First-principles data

NaTmGeO4 (Pnma); DFT-r2SCAN; largest phonon frequency in the Brillouin zone: 864 cm^-1; highest long-wavelength LO phonon frequency ωLO: 864 cm^-1; centroid of the phonon DOS: 350 cm^-1; ΘD from the first moment of the phonon DOS: 671 K; widest gap in the phonon density of states: 99 cm^-1; phonon zero-point energy EZP: 65.0 meV atom⁻¹
Sr3Y2UP6 (C2/m); r2SCAN+rVV10; largest phonon frequency in the Brillouin zone: 316 cm^-1; highest long-wavelength LO phonon frequency ωLO: 315 cm^-1; centroid of the phonon DOS: 185 cm^-1; ΘD from the first moment of the phonon DOS: 355 K; widest gap in the phonon density of states: 41 cm^-1; phonon zero-point energy EZP: 34.4 meV atom⁻¹
Ca3Cr2O7 (No. 36); r2SCAN+U; largest phonon frequency in the Brillouin zone: 800 cm^-1; centroid of the phonon DOS: 349 cm^-1; ΘD from the first moment of the phonon DOS: 670 K; widest gap in the phonon density of states: 18 cm^-1; phonon zero-point energy EZP: 64.9 meV atom⁻¹; specific heat capacity at constant volume cV (T = 298 K): 0.692 J/g·K
Ba2AlH7 (No. 15); DFT-r2SCAN; largest phonon frequency in the Brillouin zone: 1553 cm^-1; highest long-wavelength LO phonon frequency ωLO: 1552 cm^-1; centroid of the phonon DOS: 706 cm^-1; ΘD from the first moment of the phonon DOS: 1354 K; widest gap in the phonon density of states: 194 cm^-1; phonon zero-point energy EZP: 131.2 meV atom⁻¹
AgInSe2 (No. 160); r2SCAN+rVV10 (remark: has imaginary modes; may be too low, without LO-TO splitting); largest phonon frequency in the Brillouin zone: 234 cm^-1
alpha-BeI2; r2SCAN+rVV10; largest phonon frequency in the Brillouin zone: 508 cm^-1; centroid of the phonon DOS: 189 cm^-1; ΘD from the first moment of the phonon DOS: 362 K; widest gap in the phonon density of states: 199 cm^-1; phonon zero-point energy EZP: 35.1 meV atom⁻¹; specific heat capacity at constant volume cV (T = 298 K): 0.255 J/g·K
Ge(SeO3)2 (No. 14); DFT-r2SCAN; largest phonon frequency in the Brillouin zone: 856 cm^-1; centroid of the phonon DOS: 405 cm^-1; ΘD from the first moment of the phonon DOS: 777 K; widest gap in the phonon density of states: 65 cm^-1; phonon zero-point energy EZP: 75.4 meV atom⁻¹; specific heat capacity at constant volume cV (T = 298 K): 0.493 J/g·K
ZnGa2Te4 (No. 121); r2SCAN+rVV10; largest phonon frequency in the Brillouin zone: 243 cm^-1; highest long-wavelength LO phonon frequency ωLO: 243 cm^-1; centroid of the phonon DOS: 128 cm^-1; ΘD from the first moment of the phonon DOS: 246 K; widest gap in the phonon density of states: 15 cm^-1; phonon zero-point energy EZP: 23.8 meV atom⁻¹